Simulation summary

compound, symmetry, functional, wavelength of the reflectance dip [nm], R_min at the reflectivity dip [%]
CaCo2Si2, I4/mmm, r2SCAN meta-GGA, 520, 34
tetragonal LaNiPdSn₂, "P4/nmm, no. 129", r2SCAN meta-GGA, 460, 37